* tetragonal Fe2Al(1 1 0) surface (space group I41/amd, tetragonal), slab thickness = 3.8 Å: r2SCAN density of states within about 0.2 eV of the Fermi level 0.709 states/eV per atom, largest spin moment on one atom 2.985 μB
* orthorhombic RuIn2BiO8 (space group Cmmm, orthorhombic), neutral antisite ruthenium on the indium sublattice, 24-atom host supercell: PBEsol (remark: doubtful) density of states within about 0.4 eV of the Fermi level 0.340 states/eV per atom, spin polarisation near the Fermi level 23.53 %, net spin moment of the cell 0.921 μB, largest spin moment on one atom 0.920 μB
* trigonal ordered Sr0.5Ca0.5AgAs(11-20) surface (space group P-3m1, trigonal), slab thickness = 6.7 Å: HSE06 (remark: doubtful: it includes the strain energy of another functional's geometry) surface energy 0.9 J/m2
* hexagonal HfRhGe(10-10) surface (space group P-62m, hexagonal), slab thickness = 11.3 Å: HSE06 density of states within about 0.2 eV of the Fermi level 0.478 states/eV per atom
* monoclinic Hf2ZrSSe3Te2 (space group Cm, monoclinic): HSE06+D3(BJ) calculated band gap 0.4 eV
* tetragonal RbAuS2 (space group P4/mbm, tetragonal): PET-OMat-S (machine-learned potential) lowest optical phonon at the zone centre (negative if imaginary) 20.21 cm⁻¹
* cubic zinc telluride, sulfur-on-tellurium substitution, doped with 12.5% sulfur: HSE06 lattice constant a 6.060 Å, mean distance from the doped site to its 4 nearest neighbours 2.449 Å, change in volume per atom -4.144 %
* triclinic AlBr4 (space group P-1, triclinic), neutral lithium in an interstitial position, 30-atom host supercell: rVV10 calculated widest gap near the Fermi level 0.732 eV, calculated gap between filled and empty levels 0.583 eV
* cubic Au4Al(0 0 1) surface (space group P213, cubic), slab thickness = 10.4 Å: HSE06 density of states within about 0.2 eV of the Fermi level 0.239 states/eV per atom
* hexagonal Zn3S2Se (space group P63mc, hexagonal), neutral zinc interstitial, 48-atom host supercell: DD-r2SCANH (remark: doubtful) calculated widest gap near the Fermi level 1.222 eV
* trigonal Ru3Rh2Co5 (space group P3m1, trigonal): MS-B86bl density of states within about 0.4 eV of the Fermi level 1.115 states/eV per atom, spin polarisation near the Fermi level -9.39 %, largest spin moment on one atom 1.930 μB
* rhombohedral Li2BaCd2Ge2 (space group R-3m, rhombohedral): PET-MAD-S 1.6 (machine-learned potential) (remark: without LO-TO splitting) top optical phonon 319 cm-1